With rev-vdW-DF2//r2SCAN+rVV10, we obtain for the ligand transfer F* + HCOOH → HCOO* + HF, which hands HCOO to a top Si atom (originally bonded to 3 O and 1 F) on a-SiO₂ surface, F surface density 4.1 nm⁻² (surface area of 1.45 nm² per cell) (remark: not checked against measurements; one patch of a glass that a learned potential made; the surface is metastable, as it has a lower form) a reactant adsorption energy before reaction (negative means binding) of -0.47 eV, an energy change of reaction, separated reactants to products after desorption of 0.55 eV, a ΔE from separated reactants to adsorbed products, prior to desorption of 0.09 eV and an energy change on desorption of the gaseous product of 0.46 eV.